Simulation summary

compound, system, theory, remark, mean energy of the second-lowest majority-spin Ce f level in the conduction band (above the valence band edge) [eV], bottom of the second-lowest majority-spin Ce f level in the conduction band (above the valence band edge) [eV], top of the second-lowest majority-spin Ce f level in the conduction band (above the valence band edge) [eV], filling of the second-lowest majority-spin Ce f level in the conduction band [%], share on Ce of the second-lowest majority-spin Ce f level in the conduction band [%]
heavily cerium-doped β-Ga2O3 (C2/m) with dopants occupying 4.17% of the gallium sites (1.6×10²¹ atoms/cm³), "charge-neutral periodic doping, site bonded to 6 oxygen atoms, cell fixed to the undoped r2SCAN lattice, dopant site symmetry m, no spin-orbit interaction", TASK on r2SCAN geometries, "not checked against measurements; dopant states pin the Fermi level, so the carrier count is an estimate", 5.54, 5.43, 5.57, 0.0, 87